formula & space group & functional & permittivity at 633 nm (ε1) & permittivity at 633 nm (ε2) \\
\hline
Y$_2$La$_3$ & R-3m & r²SCAN & -8.3 & 25 \\
Pd$_2$Mg$_3$Sr & P6/mmm & r²SCAN & -12 & 6.7 \\